DFT results

1. Cu<sub>2</sub>La<sub>2</sub>CSi<sub>2</sub> in C2/m: BEEF-vdW (remark: doubtful: it includes the strain energy of another functional's geometry) formation energy -0.30 eV per atom
2. NiRu<sub>2</sub>Mo in P4/mmm: r2SCAN volume 13.3 Å³ per atom
3. Mn4Fe2GaSn in Pmmm: PET-OMat-S (machine-learned potential) (remark: without LO-TO splitting) highest zone-center phonon 286 cm⁻¹
4. Fe<sub>2</sub>SrBa<sub>3</sub>O<sub>9</sub> in P-3m1: PBEsol+DMFT largest lasting moment of a d shell in the paramagnet 2.880 μB, largest instantaneous moment of a d shell 3.145 μB
5. Pd<sub>2</sub>ZrSc<sub>3</sub> in P4/mmm: MACE-MPA-0 (machine-learned potential) elastic constant C44 45.18 GPa, Poisson's ratio (Hill average) 0.312, longitudinal speed of sound in a polycrystal 4.660 km/s, transverse speed of sound in a polycrystal 2.436 km/s, elastic Debye temperature 300.2 K
6. Al<sub>2</sub>NaAgTe<sub>4</sub> in I-4: AM05 electron effective mass 0.16 electron masses
7. TaAu3 in I4/mmm: PET-OMAD-S (machine-learned potential) elastic constant C44 103.3 GPa, Poisson's ratio (Hill average) 0.394, longitudinal speed of sound in a polycrystal 3.719 km/s, transverse speed of sound in a polycrystal 1.554 km/s, elastic Debye temperature 204.1 K
8. rocksalt yttrium mononitride in Fm-3m, biaxial ε<sub>∥</sub> = -1.6%, (110) plane: PBEsol lowest optical phonon at the zone centre (negative if imaginary) 172.9 cm⁻¹
9. MgLa2Co2 in Cmmm: BEEF-vdW magnetic moment 0.29 μB per atom
10. GeSi5N8 in I-4: DD-RSH-CAM theoretical band gap 6.05 eV
11. PdS<sub>6</sub>Br<sub>2</sub> in P-1: rev-vdW-DF2 electron effective mass 1.08 electron masses
12. MnMgCl<sub>6</sub> in P312: PBEsol formation energy -1.18 eV per atom
13. RbMg4As3 in P4/mmm, on the lattice of RbMg4Sb3: PBEsol+D3(BJ) theoretical band gap 0.74 eV
14. Cd<sub>3</sub>PbS<sub>4</sub> in Pm: HSE06 onset of strong absorption (10 per μm) 3.008 eV, reflectance at 589 nm 18.17 %, refractive index at 589 nm 2.486, extinction coefficient at 589 nm 0.000, refractive index at 193 nm 2.250, extinction coefficient at 193 nm 1.681
15. Zr<sub>3</sub>NO in R-3: r2SCAN volume 14.4 Å³ per atom
16. GaNb<sub>4</sub>C<sub>3</sub> in P6<sub>3</sub>/mmc, biaxial ε<sub>∥</sub> = -0.8%, (0001) plane: PBEsol volume 12.5 Å³ per atom
17. PtPd<sub>6</sub>Fe in P4/mmm: OFR2 magnetic moment 0.65 μB per atom
18. Rb<sub>2</sub>TeO<sub>2</sub>F<sub>4</sub> in I4/m, uniaxial strain ∥ [100]: -2.25%, transverse dimensions constant: PBEsol reflectance at 589 nm 5.723 %, refractive index at 589 nm 1.629, extinction coefficient at 589 nm 0.000, refractive index at 193 nm 1.499, extinction coefficient at 193 nm 0.173
19. CoTi in Pm-3m, biaxial ε<sub>∥</sub> = +1%, (110) plane: PBEsol density of states within about 0.2 eV of the Fermi level 1.143 states/eV per atom, mean Fermi velocity 3.195 10⁵ m/s, spin polarisation near the Fermi level 11.43 %, largest spin moment on one atom 0.760 μB, energy relative to the unstrained cell 2.092 meV/atom, mean in-plane stress, positive in tension 2.563 GPa
20. InPtMnTi in F-43m: PBEsol (remark: doubtful) volume 15.5 Å³ per atom
21. La<sub>5</sub>N<sub>4</sub>As in Immm: SevenNet-0 (machine-learned potential) lowest optical phonon at the zone centre (negative if imaginary) -104.7 cm⁻¹
22. PtCo<sub>2</sub>SiGe in Amm2: PBEsol magnetic moment 0.00 μB per atom
23. Al<sub>2</sub>IrCoBe<sub>8</sub> in P-4m2, under 6 GPa: TASK hole mass (harmonic mean over directions) 0.284 m_e, median energy of the optical transitions 3.457 eV
24. In<sub>2</sub>Al<sub>4</sub>As<sub>3</sub>Bi<sub>3</sub> in P3m1: PET-OMAD-S+D3(BJ) (machine-learned potential) lowest optical phonon at the zone centre (negative if imaginary) 21.22 cm⁻¹
25. KAlSe2 in I4/mcm: r2SCAN volume 26.2 Å³ per atom
26. SnCdPb<sub>2</sub>S<sub>4</sub> in R-3m: PBEsol (remark: doubtful: the gap is so narrow that the bands may be inverted) electron effective mass 0.15 electron masses
27. Cu<sub>2</sub>GeO<sub>3</sub> in Cc: PBEsol volume 12.2 Å³ per atom
28. WScO<sub>4</sub> in I4<sub>1</sub>/a: PBEsol formation energy -2.63 eV per atom
29. ordered GeSb<sub>2</sub>Se<sub>0.5</sub>Te<sub>3.5</sub> in Pm: r2SCAN+rVV10 theoretical smallest direct gap 0.301 eV
30. Pd<sub>4</sub>Lu in I4/m: PBEsol volume 16.0 Å³ per atom
31. C<sub>6</sub>F<sub>4</sub>BrNO in P2<sub>1</sub>: r2SCAN+D3(BJ) volume 14.1 Å³ per atom
32. CuPt<sub>4</sub>Ti in F-43m: MACE-MPA-0 (machine-learned potential) volume 16.4 Å³ per atom